Simulation summary

InGaZnO₄ in the amorphous phase, O atom (bonded to 3 In and 1 Zn; 3.40 Å from the defect) at interstitial H (charge -1; as a hydroxyl; nearest metals In at 2.5 Å, Ga at 2.6 Å, Ga at 2.7 Å, In at 2.8 Å and Ga at 2.9 Å) by LAK on r2SCAN geometries (remark: such values missed their lab check; a learned potential made the glass; metals trap two of the electrons, and in HSE06 such forms are almost never as stable as charge +1) => quadrupole coupling C_Q of ¹⁷O 2.69 MHz